Formula  Functional  Remark  Result
lone titanium adatom on suspended monolayer 1H-MoTe2 with a molybdenum monovacancy  r2SCAN+rVV10  this method missed its lab check; the top is a crossing of two electronic states  energy relative to the free atom (at the transition state for passing through) -3.87 eV; energy relative to bulk Ti (at the transition state for passing through) 1.00 eV; energy relative to an adatom on the pristine sheet (at the transition state for passing through) -2.05 eV
formation of OsH(O)3(OH) from OsO4 and H2 via gas-phase addition  transition-state theory with Eckart tunneling on PBE0-D3(BJ)//ωB97X-D3(BJ)  not checked against measurements; may be far slower at low pressure  log10 of the rate constant in cm³ molecule⁻¹ s⁻¹ (100 °C, high-pressure limit) -39.2; log10 of the rate constant in cm³ molecule⁻¹ s⁻¹ (200 °C, high-pressure limit) -34.2; log10 of the rate constant in cm³ molecule⁻¹ s⁻¹ (300 °C, high-pressure limit) -30.4; log10 of the rate constant in cm³ molecule⁻¹ s⁻¹ (400 °C, high-pressure limit) -27.6